PBEsol predicts that the Rh-Cu-Al compound RhCuAl2 in P4/mmm has a bulk modulus B_0 of 166 GPa.
PET-OMat-S (machine-learned potential) predicts that VSe (vanadium selenide) in Fm-3m (initially R-3m) (remark: not the ground state) has a total energy with respect to the NaCl-type structure of 0.15 meV atom⁻¹.
LAK gives hexagonal close-packed Ir (under biaxial strain of +3% in the (11-20) plane) an electronic density of states near the Fermi level (within about 0.2 eV) of 1.268 states/eV per atom.
PBE+D3(BJ) gives W3MoS7Se in P3m1 (remark: without LO-TO splitting) a highest-frequency Γ mode without LO–TO splitting of 464 cm⁻¹.
PET-OMat-S+D3(BJ) (machine-learned potential) gives CdHgSTe in P3m1 (-0.8% biaxial strain in the (0001) plane) an atomic volume of 30 Å³/atom.
PBEsol predicts that the Re-Co-Ga compound Re2CoGa in Fm-3m has an atomic volume of 13 Å³/atom.
MEAM (force field) predicts that L12 Pt3Al has an atomic volume of 14 Å³/atom.
r²SCAN predicts that the Ca-Mg-W compound CaMg14W in P-6m2 (remark: doubtful: it includes the strain energy of another functional's geometry) has a ΔH_f of 0.2 eV/atom.
GFN1-xTB (tight binding) predicts that TiMoS4 (titanium molybdenum sulfide) in P-6m2 (remark: doubtful: it relaxed to a cell whose proportions differ from the given one's by over 8%) has a Hill-averaged shear modulus G_H of 18.26 GPa, a Hill-averaged Young's modulus of 49.27 GPa, a second-order elastic constant C11 of 138.6 GPa, a second-order elastic constant C12 of 49.44 GPa and a second-order elastic constant C13 of 15.42 GPa.
PBEsol predicts that V3O4 in Fd-3m (+2.4% biaxial strain in the (001) plane, other dimensions held) (remark: doubtful: the cells may be in different spin or electronic states, so their differences needn't come from the stated change) has a minimum first-shell coordination distance d_min of V of 1.934 Å.
PBE predicts that Zn2AsI in P-6m2 has a density of states at the Fermi level of 0.194 states/eV per atom and a Fermi-surface average of v_F of 5.832 10⁵ m/s.
EAM (force field) gives the Ag-Ni-Al compound AgNi2Al in F-43m (P = 12 GPa) an atomic volume of 13 Å³/atom.
PBEsol predicts that InGaPSb in P3m1 (+1.5% shear strain between [1-100] and [11-20]) has a mean nearest-neighbor separation of 2.545 Å, a minimum first-shell coordination distance d_min of Ga of 2.494 Å and a longest Ga–neighbour distance in the first coordination sphere of 2.656 Å.
PBE gives SiGeO4 in P21/c a CBM effective mass of 0.33 m_0.
Experiment gives unstrained Ga0.5In0.5P (alloy, F-43m) a band gap of 1.9 eV (298 K, direct, random alloy (disordered Ga/In)). MS2 predicts that CuAu-ordered InGaP2 (under biaxial strain of +3% in the (001) plane) has a calculated band gap E_g of 1.0 eV.
As measured, PtFe (chemically ordered) has an ordered moment of 2.8 μB (for Fe, neutron diffraction). PBEsol predicts that PtFe in I41/amd has an electronic density of states near the Fermi level (within about 0.2 eV) of 0.887 states/eV per atom, a Fermi-surface average of v_F of 3.042 10⁵ m/s, a spin polarisation near the Fermi level of -53.55 %, a largest local spin magnetic moment μ_spin of 2.837 μ_B, an orientationally averaged unscreened plasma frequency of 5.311 eV and a free-carrier plasma energy in the ab plane of 5.117 eV.
PET-OMat-S (machine-learned potential) predicts that LiBiTiSnO6 in R3 has an atomic volume of 12 Å³/atom.
HSE06@PBE predicts that Ag2Ge2O3 in R-3m (at 1.5 GPa) has a calculated min. direct gap of 2.287 eV.
PBE predicts that chalcostibite-type CuSbSe2 has a longest Se–neighbour distance in the first coordination sphere of 2.766 Å.
PBE gives PbCdTe2 in R-3m (+1.5% biaxial strain in the (0001) plane) (remark: doubtful) an electronic density of states near the Fermi level (within about 0.2 eV) of 0.102 states/eV per atom.
PBEsol gives a sheet of TlP a density of states at the Fermi level of 0.431 states/eV per atom.
PBEsol gives Sc2CS in P3m1 a CBM effective mass of 1.13 m_0.
PBE0 gives Sn2GeSiO8 in Pmmm a calculated band gap E_g of 3.7 eV.
PBE predicts that Ge4SeS3 in Cm has a calculated band gap E_g of 0.3 eV.